- trigonal K$_{2}$BaMnV$_{2}$O$_{8}$ in P-3m1: GGA-PBEsol largest spin moment on one atom 4.128 μB
- triclinic Pt$_{5}$Se$_{9}$Te in P1, neutral Pt-on-Se antisite (site 7 of 9), supercell size: 30 atoms: HSE density of states within about 0.4 eV of the Fermi level 0.107 states/eV per atom
- monoclinic HfTa$_{2}$MoC$_{4}$(010) slab in C2/m, 4.7-Å-thick slab: HSE (remark: doubtful: it includes the strain energy of another functional's geometry) surface energy 3.57 J/m²
- hexagonal Nb$_{3}$Te$_{4}$ in P6$_{3}$/m, Se at the Te position (6-fold site), 1/16 substitution: optB88-vdW (remark: doubtful: it includes the strain energy of another functional's geometry) substitution energy -0.64 eV
- cubic Cu$_{3}$Si(111) slab in Pm-3m, 10.4-Å-thick slab: r²SCAN surface energy 1.21 J/m²
- NiTi2O5 in Cmcm, (001) surface, 14.8 Å film: EV93 ionization energy 4.08 eV
- Y2ScTe2 in P4/mbm, (101) surface, 12.4 Å film: HSE (remark: doubtful: it includes the strain energy of another functional's geometry) surface energy 0.84 J/m²
- rhombohedral BeCd$_{3}$S$_{2}$Te$_{2}$ in R3m, neutral Be vacancy, supercell size: 32 atoms: r²SCAN (remark: doubtful: the moment doesn't fit the electron count, so bands are partly filled on this k-mesh) calculated widest gap near the Fermi level 0.480 eV, calculated gap between filled and empty levels 0.000 eV
- η-AuSn$_{4}$(100) slab in Ccce, 9.8-Å-thick slab: HSE work function 4.24 eV
- orthorhombic VSe$_{2}$ in Cmce, 2D sheet, 4 layers thick: HSE06+D3(BJ) (remark: doubtful) calculated band gap 0.49 eV
- monoclinic Na$_{2}$Li$_{2}$ZrO$_{4}$ in C2/m: r²SCAN (remark: doubtful) hole mass (harmonic mean over directions) 1.486 m_e
- Mg3Se2Te in Cc: PET-OMat-S (machine-learned potential) bulk modulus 40 GPa
- Sb$_{3}$AsS$_{6}$, neutral S vacancy (site 5 of 6) in a sheet, supercell size: 40 atoms: HISS (remark: doubtful) ionization energy 5.75 eV
- Sr2YRh4Sb3 in P-4m2, neutral Sb vacancy (5-fold site), 30-atom cell, from the pure elements: GGA-PBEsol formation energy 3.83 eV
- Ti$_{2}$GaC MAX phase in P6$_{3}$/mmc, Ag at the Ti position, 1/16 substitution: HSE (remark: doubtful: it includes the strain energy of another functional's geometry) substitution energy 4.48 eV
- Ti6TaMoCu4 in I4/mmm: vdW-DF3-opt2 density of states within about 0.4 eV of the Fermi level 1.243 states/eV per atom